Computed values

CoNi2Cu3Al6 [Pm], +4.5% biaxial strain in the (001) plane
functional: HSE06 hybrid DFT
magnetic moment: 0.09 μB/atom

tetragonal GdTe<sub>2</sub> [P4/nmm], +2% uniaxial strain along [001]
functional: mBEEF
magnetic moment: 2.33 μB/atom

orthorhombic CuLa<sub>2</sub>N<sub>3</sub> [Immm]
functional: BEEF-vdW
magnetic moment: 0.00 μB/atom

Ni5Co2Sn [I4/mmm]
functional: v2-sregTM
magnetic moment: 0.67 μB/atom